Calculated properties

- Mo (110), bare, reaction [C4H9S]* + MoOCl4 → Cl* + [C4H9S]MoOCl3* at a full inhibitor layer of butanethiol (bound by BuSH → C4H9S* + ½ H2; 5.9 per nm²), 1.54 nm² supercell, gas pressure 10 Pa: transition-state theory on rev-vdW-DF2//r2SCAN+rVV10 (remark: not checked against measurements; each molecule is taken to wait as the bound ion; from a constrained structure, not a true saddle; the adsorbed precursor is ionized, so this holds only at about one per cell; the top may be a constrained point on the way into the layer; with estimated vibrations) log10 k_fwd (k_fwd in s⁻¹, adsorbed reactant) at 400 °C -4.6
- InGaZnO4 in P2/m, N on O's site next to a vacancy of In, Ga and Zn ordered in rows, charge 0, spin 1, on the In site with 6 O at a mean 2.19 Å and the O site with 1 Ga and 3 In at a mean 2.15 Å, about C1 symmetry, nucleus: O with 1 N at 1.23 Å, part of the defect, 1.23 Å from the atom with the most spin: DD-PBE0 on HSE06 geometries isotropic part of the ¹⁷O hyperfine tensor -34.6 MHz, b(¹⁷O) in A∥ = a + 2b 39.6 MHz, nuclear quadrupole coupling constant of ¹⁷O -5.53 MHz, Voronoi spin population of the atom 0.856 electrons